DFT results

Within r2SCAN meta-GGA, Sc3AlN (space group Pm-3m) is found to have a r2SCAN square-wire resistivity ρ (w = 8 nm, T = 300 K) of 55.1 μΩ cm.
cubic SrRhH3 (space group #221) was studied in r2SCAN meta-GGA, where its r2SCAN square-wire resistivity ρ (w = 8 nm, T = 300 K) equals 5.0 μΩ cm.
Within r2SCAN meta-GGA, LuCdIn2 (space group P4/mmm) is found to have a r2SCAN square-wire resistivity ρ (w = 8 nm, T = 300 K) of 24.7 μΩ cm.
LiPd2H (space group I4/mmm) was studied in r2SCAN meta-GGA, where its r2SCAN square-wire resistivity ρ (w = 8 nm, T = 300 K) equals 10.5 μΩ cm.